Computed values

Compound  Symmetry  Case  Theory  Remark  Result
the reaction cyclo[C(C(CH)(CH3))CHCHC(CH2)CHCH]* + O* → cyclo[C(C(C)(CH3))CHCHC(CH2)CHCH]* + OH* on Ru(10-11)  -  -  harmonic transition-state theory on optB88-vdW//rev-vdW-DF2  the same calculation in rev-vdW-DF2 missed its lab check on barriers  log10(k$_{f}$/s⁻¹) at 200 °C, per site at unit coverages -1.3; log10(k$_{f}$/s⁻¹) at 300 °C, per site at unit coverages 1.2; log10(k$_{f}$/s⁻¹) at 400 °C, per site at unit coverages 3.0; log10 of the reverse rate coefficient in s⁻¹ per surface site at 300 °C, for unit coverages of the reacting species 3.9
rutile-based superlattice of TiO$_{2}$ and SiO$_{2}$ layered parallel to the (001) plane  -  P21/c phase, 2/1 cation-layer periodicity, no external stress, ideal rutile frame with a ≤ b  DFT (PBEsol)  not checked against measurements  unit cell parameter a 4.455 angstrom; b-axis length 4.459 angstrom; c lattice parameter 2.868 angstrom; V$_{cell}$/Z 28.49 Å³; largest departure of a unit-cell angle from 90° 0.2 degrees
amorphous SiO2 with 4.1 OH per nm²  -  reaction O-H* + Mo(NtBu)2(NMe2)2 → O-Mo(NtBu)2(NMe2)* + HNMe2 (Mo(NtBu)2(NMe2)2 = bis(tert-butylimido)bis(dimethylamido)molybdenum) at a full inhibitor layer of (dimethylamino)trimethylsilane (bound by SiMe3(NMe2) + H* → SiC3H9* + C2H7N; 2.8 per nm²), 1.45 nm² cell, gas at 10 Pa  transition-state theory on rev-vdW-DF2//r2SCAN+rVV10  not checked against measurements; one patch of a glass that a learned potential made; the slab has a lower form; with estimated vibrations  Arrhenius parameter E$_{a}$ for the rate constant from the adsorbed state at 250 °C 2.25 eV; log10 of the surface reaction rate constant relative to the adsorbed state, k in s⁻¹, T = 250 °C -13.9; common logarithm of the rate coefficient for the reverse process (per second) at 250 °C 11.7; lg of the reactive collision probability at the surface at 250 °C -29.5
the reaction Ti(N(CH3)2)Cl* → TiCl* + N(CH3)2* on Si-terminated C49-TiSi2(021) (axes a < c < b)  -  -  rev-vdW-DF2  this method puts whole depositions too far uphill  ΔE of reaction with adsorbates at infinite separation -0.22 eV
bare W(110) substrate  -  ordered monolayer of the amine C18H39N (R-NH2 → RNH2*, R = octadecyl), 4.04 molecules/nm², 2 per cell  optB88-vdW on rev-vdW-DF2 geometries  not checked against measurements  monolayer formation energy per molecule from the uncoated substrate and the vapor (negative values favorable) -3.22 eV
baddeleyite-type hafnium(IV) oxide  -  defect pair of nitrogen at the oxygen position and hydrogen at an interstitial site, charge -1, spin 1/2, on the O site with 3 Hf at a mean 2.08 Å, about C1 symmetry, nucleus: N with 1 H at 1.03 Å and 3 Hf at 2.10 to 2.17 Å, part of the defect, 2.15 Å from the atom with the most spin  r2SCAN on HSE06 geometries  this charge is never the stable one  ¹⁴N nuclear quadrupole coupling constant 2.87 MHz; Voronoi spin population of the atom 0.005 electrons
Fe(acac)3 adsorbed on hydroxylated α-Al$_{2}$O$_{3}$(0001), with 15.3 bridging OH per nm²  -  not dissociated, surface concentration 0.73E14 cm-2  r2SCAN+rVV10  -  energy cost of deforming the surface to its adsorbed geometry 0.13 eV; adsorbate deformation energy 0.31 eV; adsorbate-surface interaction energy relative to the deformed fragments -1.73 eV; change in nonlocal dispersion energy on adsorption -0.90 eV
amorphous Si3N4 with 4.3 NH2 and 4.3 NH per nm²  -  reaction [C2H3O2]* + Mo(cht)(CO)3 → [C2H3O2]Mo(cht)(CO)2* + CO (Mo(cht)(CO)3 = tricarbonyl(cycloheptatriene)molybdenum) at a full inhibitor layer of acetic acid (bound by AcOH + NH2* → C2H3O2* + NH3; 4.3 per nm²), less one molecule per cell,, 1.16 nm² cell  HSE06-D3(BJ)//r2SCAN+rVV10  not checked against measurements; its edge-sharing tetrahedra may be unusually reactive; one patch of a glass that a learned potential made; the slab has a lower form  reaction energy from the separated reactants to the adsorbed products 0.17 eV
gas-phase ion-pair formation e⁻ + B(OiPr) → B⁻ + OiPr⁺ (rearranged) + e⁻  -  -  PBE0-D3(BJ)//ωB97X-D3(BJ)  not checked against measurements  0 K thermochemical threshold energy 11.39 eV
MgO (magnesium monoxide)  -  nitrogen at an interstitial site  r2SCAN meta-GGA  the spin is unsure; a lower state may be missing; the guest may have taken a host atom's site  unpaired-spin count for q = -3 0.0
SiHF$_{2}$Cl → SiHFCl + F (gas phase)  -  -  CCSD(T)//ωB97X-D3(BJ)  not checked against measurements  dissociation energy at 0 K 6.89 eV
(0001)-oriented wurtzite AlN between shorted (111)-oriented iridium electrodes  -  idealized single-domain stack with sharp interfaces, film of 8 cation planes, its in-plane lattice imposed on cubic close-packed Ir  PBEsol on r2SCAN+rVV10 geometries  the same calculation in r2SCAN+rVV10 missed its lab check; includes any change in the interface's bonding  switching-induced shift of the electron injection barrier (P away from minus toward the electrode) -0.20 eV
the reaction CHCOH* → CCOH* + H* on Ir(211)  -  -  r2SCAN+rVV10//rev-vdW-DF2  not checked against measurements  ΔE of reaction with adsorbates at infinite separation -0.22 eV
elementary step HCN* + * → CN* + H* on Al$_{3}$Ta(110) with Al termination  -  -  harmonic transition-state theory on RPBE//rev-vdW-DF2  -  log10(k$_{f}$/s⁻¹) at 200 °C 3.2; log10(k$_{f}$/s⁻¹) at 300 °C 5.0; log10(k$_{f}$/s⁻¹) at 400 °C 6.3; log10 of the reverse rate coefficient in s⁻¹ per surface site at 300 °C, for unit coverages of the reacting species 7.2; log10 of the probability of reaction per surface impingement from the gas at 300 °C -7.3
gaseous (hexafluoroacetylacetonato)(vinyltrimethylsilane)copper (Cu(hfac)(vtms))  -  C atom (bonded to H, C, Si and Cu), isolated molecular species  r2SCAN ΔSCF on r2SCAN+rVV10 geometries  its lab check passed, but lacked some of these elements  C 1s binding energy (referenced to the vacuum level, calibrated to one measured line) 290.15 eV; C 1s chemical shift referenced to the carbon atom bonded to 4 H in the free CH$_{4}$ molecule -0.69 eV; C 1s BE shift, initial-state part (reference: C bonded to 4 H in gas-phase CH$_{4}$) 1.10 eV; final-state component ΔE$_{final}$ of the C 1s shift from C bonded to 4 H in CH$_{4}$ gas -1.79 eV
tellurium-doped Hf$_{0.5}$Zr$_{0.5}$O$_{2}$, monoclinic P21/c polymorph, 3.12% cation-site doping  -  stress-free, Zr$_{16}$Hf$_{15}$TeO$_{64}$ SQS supercell, one configuration  HSE06 hybrid DFT  not checked against measurements  shortest lattice parameter of the pseudocubic cell 5.148 angstrom; intermediate-length cell edge in the pseudocubic setting 5.190 angstrom; length of the longest pseudocubic cell edge 5.326 angstrom
gaseous PbMe2⁻  -  doublet, anion of: dimethyllead  ωB97X-D3(BJ)  -  Pb partial atomic charge (Hirshfeld) -0.29 e; Hirshfeld partial charge on each Me ligand -0.36 e; Hirshfeld spin population on the Pb atom 0.89; Hirshfeld spin density on each methyl ligand 0.06
amorphous In-Ga-Zn oxide (In:Ga:Zn = 1:3:2)  -  In atom (bonded to 5 O; 3.22 Å from the defect) at interstitial H (charge -1; as H on metal; nearest metals Zn at 1.7 Å, In at 1.8 Å, Ga at 2.8 Å, In at 3.2 Å and Zn at 3.2 Å)  r2SCAN meta-GGA  not checked against measurements; a learned potential made the glass; the structure isn't a minimum in HSE06; usually not the lowest form at this charge; without the cell's charged background, about 0.2 eV higher per unit of positive charge; with the core hole its sign may differ  initial-state In 1s core-level shift (CLS) from the mean In binding energy in the defect-free film 0.20 eV; initial-state indium 1s core-electron binding energy minus that of the same atom without the defect -0.20 eV
bare silicon (001) surface with a 2×1 reconstruction  -  band of the symmetric Si-H stretch of SiH2 bonded to two Ge (one mode per cell) at the reacting site after the step SiH2(g) → SiH2* (at the two atoms of one dimer (bare Ge and bare Ge)), cell covering 2.4 square nanometres  DFT (PBEsol)  the product may have lower forms  harmonic vibrational frequency 2125 cm-1
the reaction SiHF3* → SiHF2* + F* on Ni/Si-terminated NiSi(111)  -  -  RPBE//rev-vdW-DF2  -  barrier height from the adsorbed reactant to the transition state 1.07 eV; energy of the activated complex relative to the reactant in the gas phase 1.16 eV
polar orthorhombic (Pca21) HfO2 with Eu on 6.25% of the cation sites and compensating vacancies on 1.56% of the O sites  -  stress-free, one quasi-random Hf30Eu2O63 cell  r2SCAN+rVV10  -  average Born effective charge of Eu 4.06 e; average Born effective charge of Hf 5.17 e; average Born effective charge of O -2.59 e
electron-impact ion-pair formation from gas-phase RuClBr$_{3}$ giving RuClBr$_{2}$⁺ and Br⁻  -  -  B2GP-PLYP-D3(BJ)//ωB97X-D3(BJ)  not checked against measurements; a ground state's spin is unsure  0 K thermochemical threshold energy 8.04 eV
*SiBr$_{3}$CH$_{3}$ → *SiBr$_{3}$ + *CH$_{3}$ on the Si-terminated (112) facet of tetragonal-phase WSi$_{2}$  -  -  harmonic transition-state theory on RPBE//rev-vdW-DF2  -  log10 of the reverse rate coefficient in s⁻¹ per surface site at 300 °C, for unit coverages of the reacting species -10.9; log10 of the probability of reaction per surface impingement from the gas at 300 °C -19.9
TaI$_{5}$···CH$_{3}$OH precursor complex on the gas-phase protolysis pathway to Ta(CH$_{3}$O)I$_{4}$ + HI  -  spin-zero state  ωB97M-V//ωB97X-D3(BJ)  not checked against measurements  enthalpy minus the summed enthalpies of the isolated reactants, all at 298 K -79.6 kJ/mol
InGaZnO4  P2/m  Sn on In's site next to a vacancy of Zn, Ga and Zn ordered in rows, charge -1, on the In site with 6 O at 2.17 to 2.23 Å, atom: O with 2 Ga at 1.84 Å and 1 Zn at 2.12 Å, 2.1 Å from the defect  PBEsol ΔSCF on r2SCAN geometries  such values missed their lab check  oxygen 1s core-electron binding energy minus its value at the same site in the defect-free lattice -1.08 eV; O 1s BE shift referenced to the mean over O sites in the pristine host -0.81 eV
HNMe2 adsorbed on TiN(111), with a full layer of O in the places of the next N  -  coverage 1.08 per nm², intact  r2SCAN+rVV10  an idealized termination; a bond of the surface opens  q$_{ads}$ (Bader, net) 0.20 e; change in work function on adsorption (ΔΦ) -1.80 eV
an isolated pair of neutral Ta and Au atoms  -  lowest electronic state found, head-on collision, by centre-of-mass energy  scalar-relativistic Hartree-Fock  not checked against measurements  classical turning point at 1000 eV 0.771 angstrom; classical turning point at 3000 eV 0.584 angstrom
gaseous ZrCpCl2⁺  -  cation of: dichloro(cyclopentadienyl)zirconium  ωB97M-V//ωB97X-D3(BJ)  -  spin multiplicity of the ground state 1
TiAl  P4/mmm  free-standing 0.95 nm diameter [001] nanowire, indices of the four-atom cell, 18 atoms per repeat, as Al9Ti9  RPBE on rescaled r2SCAN geometries  another spin state competes  density of states at the Fermi level 0.809 states/(eV atom)
AlN(0001) with 75% of the surface Al atoms bearing NH$_{2}$ and 25% bearing NH$_{3}$  -  reaction N-H* + Hf(MeCp)2Me(OMe) → N-Hf(MeCp)2Me* + MeOH (with that N pulled off the surface, so that the unit has no bond to the surface; Hf(MeCp)2Me(OMe) = methoxo(methyl)bis(methylcyclopentadienyl)hafnium), cell footprint 1.00 nm²  r2SCAN+rVV10  not checked against measurements; a product has no bond to the surface, and might desorb; the polar slab has an unscreened field  reaction energy from the separated reactants to the adsorbed products 1.23 eV; reaction energy from the separated reactants to the separated products 1.76 eV; energy cost of desorbing the volatile by-product 0.53 eV
CH$_{2}$C(C)C adsorbate on Ni(111)  -  -  rev-vdW-DF2  this method missed its lab check  E$_{form}$ using CH$_{4}$ gas and H$_{2}$ gas as references 5.79 eV
cristobalite-like GeSe2  I-42d  As on Se's site  HSE06 hybrid DFT  not checked against measurements  maximum stable charge state 1 e; minimum stable charge state -1 e